DFT results

| Formula | Symmetry | Case | Functional | Remark | Result |
|---|---|---|---|---|---|
| quartz (silica) | P3221, #154 | N_O–N_O, charge +1, spin 1/2, about C1 symmetry, nucleus: O with 2 Si at 1.59 to 1.64 Å, 3.59 Å from the atom with the most spin | r2SCAN on HSE06 geometries | - | eQV_zz/h at the ¹⁷O nucleus -5.32 MHz; Voronoi spin population of the atom 0.014 electrons |
| rutile titanium dioxide | - | Al_Ti center, charge 0, spin 1/2, about C1 symmetry, nucleus: O with 2 Ti at 1.92 to 1.94 Å and 1 Al at 1.94 Å, 2.7 Å from the atom with the most spin | DD-PBE0 on HSE06 geometries | the sign means little, as η is near 1 | eQV_zz/h at the ¹⁷O nucleus 1.66 MHz |
| α-Al2O3 | R-3c | interstitial O next to interstitial O, charge +2, spin 1, about C1 symmetry, nucleus: O with 1 O at 1.38 Å and 2 Al at 1.83 to 1.87 Å, 3.19 Å from the atom with the most spin | r2SCAN on HSE06 geometries | - | eQV_zz/h at the ¹⁷O nucleus -18.3 MHz; Voronoi spin population of the atom 0.071 electrons |
| monoclinic hafnia | - | F_O–H_i, charge +1, spin 1/2, on the O site with 3 Hf at a mean 2.08 Å, about C1 symmetry, nucleus: O with 4 Hf at 2.12 to 2.29 Å, 2.13 Å from the atom with the most spin | r2SCAN on HSE06 geometries | this charge is never the stable one; the sign means little, as η is near 1 | eQV_zz/h at the ¹⁷O nucleus 0.32 MHz |
| HZO | Pc, #7 | V_Hf–V_O, polar orthorhombic phase, Hf and Zr in alternate (001) planes, charge -1, spin 1/2, on the O site with 2 Hf and 1 Zr at a mean 2.11 Å, about C1 symmetry, nucleus: O with 2 Zr at 2.04 to 2.15 Å and 1 Hf at 2.07 Å, 2.72 Å from the atom with the most spin | r2SCAN on HSE06 geometries | this charge is never the stable one | eQV_zz/h at the ¹⁷O nucleus 1.92 MHz; Voronoi spin population of the atom 0.019 electrons |
| IGZO | P2/m, #10 | W_In–V_Zn, Ga and Zn ordered in rows, charge +2, spin 1/2, on the In site with 6 O at a mean 2.19 Å, about C1 symmetry, nucleus: O with 1 Ga at 1.87 Å and 1 Zn at 2.00 Å, with the most spin | r2SCAN on HSE06 geometries | not fully relaxed | eQV_zz/h at the ¹⁷O nucleus -12.7 MHz; Voronoi spin population of the atom 0.792 electrons |
| monoclinic ZrO2 | P21/c | Cu on Zr's site, charge +1, spin 1, about C1 symmetry, nucleus: O with 3 Zr at 2.04 to 2.19 Å, 2.85 Å from the atom with the most spin | r2SCAN on HSE06 geometries | a lower, rearranged state exists | eQV_zz/h at the ¹⁷O nucleus 1.45 MHz; Voronoi spin population of the atom 0.035 electrons |
| β-gallium(III) oxide | - | Mg_Ga–V_O, charge 0, spin 1/2, on the O site with 3 Ga at a mean 1.91 Å and the Ga site with 6 O at a mean 2.00 Å, about C1 symmetry, nucleus: O with 3 Ga at 1.85 to 1.91 Å, 3.47 Å from the atom with the most spin | r2SCAN on HSE06 geometries | this charge is never the stable one | eQV_zz/h at the ¹⁷O nucleus 6.80 MHz; Voronoi spin population of the atom 0.018 electrons |